r2SCAN meta-GGA predicts that a substitutional nitrogen impurity (N_O) in low-density (5.24 g cm⁻³) amorphous InGaZnO$_4$ (defect charge state 0, first coordination shell of N: 2 Ga at 1.89 and 1.89 Å, 1 Zn at 1.99 Å) (remark: a learned potential made the glass) has a net atomic charge of that N from Bader analysis of -1.16 e.

DD-PBE0 on HSE06 geometries gives the arsenic-hydrogen pair (As$_\text{Si}$–H$_\text{i}$) in low quartz (SiO$_2$) (charge -1, spin 1/2, about C1 symmetry, nucleus: O with 1 Si at 1.58 Å and 1 As at 1.92 Å, 1.92 Å from the atom with the most spin) (remark: this charge is never the stable one; the sign means little, as η is near 1) an e²qQ/h for ¹⁷O of -3.63 MHz.